Computed values

[transition-state theory on HSE06-D3(BJ)//r2SCAN+rVV10] amorphous Al₂O₃ with 7.2 OH/nm², reaction O-H* + BuCCH → O-(BuCCH·H)* (BuCCH = 1-hexyne), 1.11 nm² periodic slab, gas held at 10 Pa (remark: r2SCAN+rVV10 missed its lab check on sticking probabilities; includes a surface proton's move; one patch of a glass that a learned potential made; other bonds change too; the product can fall back, so it assumes a further step that takes 1 s; the slab has a lower form): log10 of the site-normalized net reaction rate in s⁻¹ at 150 °C, with competing channels neglected = -9.0, log10 of the site-normalized net reaction rate in s⁻¹ at 250 °C, with competing channels neglected = -7.8, log10 of the site-normalized net reaction rate in s⁻¹ at 350 °C, with competing channels neglected = -8.5, log10 of the site-normalized net reaction rate in s⁻¹ at 450 °C, with competing channels neglected = -9.5
[transition-state theory on optB88-vdW//r2SCAN+rVV10] Ru(0001) (clean surface), reaction HfI4 → HfI3* + I* at a full inhibitor layer of 3-hexyne (bound by hexyne → C6H9* + ½ H2; 3.2 per nm²), less one molecule per cell,, 1.57 nm² periodic slab, gas held at 10 Pa (remark: not checked against measurements; from a constrained structure, not a true saddle; other bonds change too; the inhibitors move aside, over an unknown barrier; the rate leaves out the wait in a deeper state, so may be far too fast; the top may be a constrained point on the way into the layer; with estimated vibrations): log10 of the site-normalized net reaction rate in s⁻¹ at 150 °C, with competing channels neglected = 0.0, log10 of the site-normalized net reaction rate in s⁻¹ at 250 °C, with competing channels neglected = -2.1, log10 of the site-normalized net reaction rate in s⁻¹ at 350 °C, with competing channels neglected = -4.0
[transition-state theory on r2SCAN+rVV10] amorphous SiO₂ with 4.1 OH/nm², reaction O-H* + SiH(NMe2)3 → O-Si(NMe2)3* + H2 (SiH(NMe2)3 = tris(dimethylamino)silane), 1.45 nm² periodic slab, gas held at 10 Pa (remark: this method missed its lab check on sticking probabilities; one patch of a glass that a learned potential made; the slab has a lower form; with estimated vibrations): log10 of the site-normalized net reaction rate in s⁻¹ at 150 °C, with competing channels neglected = -8.5, log10 of the site-normalized net reaction rate in s⁻¹ at 250 °C, with competing channels neglected = -7.6, log10 of the site-normalized net reaction rate in s⁻¹ at 350 °C, with competing channels neglected = -6.9, log10 of the site-normalized net reaction rate in s⁻¹ at 450 °C, with competing channels neglected = -6.4
[transition-state theory on HSE06-D3(BJ)//r2SCAN+rVV10] amorphous HfO₂ with 6.7 OH/nm², reaction iPrOH → OiPr* + H* (by O-H scission; iPrOH = isopropanol), 1.19 nm² periodic slab, gas held at 10 Pa (remark: r2SCAN+rVV10 missed its lab check on sticking probabilities; one patch of a glass that a learned potential made; the product can fall back, so it assumes a further step that takes 1 s; with estimated vibrations): log10 of the site-normalized net reaction rate in s⁻¹ at 150 °C, with competing channels neglected = -1.7, log10 of the site-normalized net reaction rate in s⁻¹ at 250 °C, with competing channels neglected = -3.2, log10 of the site-normalized net reaction rate in s⁻¹ at 350 °C, with competing channels neglected = -4.8, log10 of the site-normalized net reaction rate in s⁻¹ at 450 °C, with competing channels neglected = -6.0
[transition-state theory on r2SCAN+rVV10] bare TiN(100) slab, reaction Ru(EtCp)(dmpd) → C14H19Ru* + H* (by C-H scission, on the surface's metal atoms; Ru(EtCp)(dmpd) = (2,4-dimethylpentadienyl)(ethylcyclopentadienyl)ruthenium), 1.16 nm² periodic slab, gas held at 10 Pa (remark: this method missed its lab check on sticking probabilities; assumes that the H is carried off; its electronic state is in doubt): log10 of the site-normalized net reaction rate in s⁻¹ at 150 °C, with competing channels neglected = -5.9, log10 of the site-normalized net reaction rate in s⁻¹ at 250 °C, with competing channels neglected = -5.0, log10 of the site-normalized net reaction rate in s⁻¹ at 350 °C, with competing channels neglected = -4.4, log10 of the site-normalized net reaction rate in s⁻¹ at 450 °C, with competing channels neglected = -3.9
[transition-state theory on HSE06-D3(BJ)//r2SCAN+rVV10] a-Si₃N₄ with 4.3 NH₂/nm² and 4.3 NH/nm², reaction N-[C2H6ClSi]* + Hf(NMe2)4 → N-Hf(NMe2)3* + [C2H6ClSi]NMe2 (Hf(NMe2)4 = tetrakis(dimethylamido)hafnium) at a full inhibitor layer of dichlorodimethylsilane (bound by SiMe2Cl2 + H* → SiC2H6Cl* + HCl; 2.6 per nm²), less one molecule per cell,, 1.16 nm² periodic slab, gas held at 10 Pa (remark: not checked against measurements; a higher saddle may lie on the way; an unconfirmed saddle; its edge-sharing tetrahedra may be unusually reactive; one patch of a glass that a learned potential made; the slab has a lower form; with estimated vibrations): log10 of the site-normalized net reaction rate in s⁻¹ at 150 °C, with competing channels neglected = -32.6, log10 of the site-normalized net reaction rate in s⁻¹ at 250 °C, with competing channels neglected = -27.6, log10 of the site-normalized net reaction rate in s⁻¹ at 350 °C, with competing channels neglected = -24.1
[transition-state theory on r2SCAN+rVV10] Cu(111) (clean surface), reaction AlMe2(OiPr) → C5H12AlO* + H* (by C-H scission; AlMe2(OiPr) = isopropoxodimethylaluminium) at a full inhibitor layer of acetic acid (bound by AcOH → C2H3O2* + ½ H2; 6.7 per nm²), less one molecule per cell,, 1.48 nm² periodic slab, gas held at 10 Pa (remark: not checked against measurements; assumes that the H is carried off; the inhibitors move aside, over an unknown barrier; with estimated vibrations): log10 of the site-normalized net reaction rate in s⁻¹ at 150 °C, with competing channels neglected = -4.1, log10 of the site-normalized net reaction rate in s⁻¹ at 250 °C, with competing channels neglected = -2.2, log10 of the site-normalized net reaction rate in s⁻¹ at 350 °C, with competing channels neglected = -2.0
[transition-state theory on optB88-vdW//r2SCAN+rVV10] Mo(110) (clean surface), reaction Mo(NtBu)2(NMe2)2 → C12H29MoN4* + H* (by C-H scission; Mo(NtBu)2(NMe2)2 = bis(tert-butylimido)bis(dimethylamido)molybdenum), 1.54 nm² periodic slab, gas held at 10 Pa (remark: r2SCAN+rVV10 missed its lab check on sticking probabilities; a lower path may exist; with estimated vibrations): log10 of the site-normalized net reaction rate in s⁻¹ at 150 °C, with competing channels neglected = 4.0, log10 of the site-normalized net reaction rate in s⁻¹ at 250 °C, with competing channels neglected = 4.1, log10 of the site-normalized net reaction rate in s⁻¹ at 350 °C, with competing channels neglected = 4.1, log10 of the site-normalized net reaction rate in s⁻¹ at 450 °C, with competing channels neglected = 4.0